Calculated properties

Within r2SCAN meta-GGA, Ga2CS (I-42d, #122) (using the Al2CS cell parameters) is found to have a θ_D from elastic constants of 516.1 K. Within DFT-LDA, C6H7IO3 (P1, #1) (remark: doubtful) is found to have a hole eff. mass (directional harmonic avg.) of 6.329 m₀. Within r2SCAN meta-GGA, SnPb2Si13 (P-42m) (+2.4% biaxial strain in the (001) plane) is found to have a strain energy of 10.99 meV/atom and a ⟨σ_∥⟩ (tension positive) of 3.092 GPa. In3Ga3PSb5 (Pm) was studied in r2SCAN meta-GGA, where its mean atomic volume equals 30.3 Å^3/atom. FePt2Ga (P4/mmm, #123) was studied in DFT-LDA, where its frequency of the lowest Γ-point optical mode (negative values denote imaginary frequencies) equals 51.67 cm-1. Within MACE-MPA-0 (machine-learned potential), MnAg2 (Pnma, #62) is found to have a heat of formation of 0.19 eV atom⁻¹. FrCrS2 (R-3m, #166) (spin arrangement: tetrahedral) was studied in GGA-PBEsol, where its total magnetic moment per atom equals 0.00 μB per atom. Within HSE06 hybrid DFT, RhTeBr (P3m1, #156) (remark: doubtful: it includes the strain energy of another functional's geometry) is found to have a heat of formation of -0.69 eV atom⁻¹.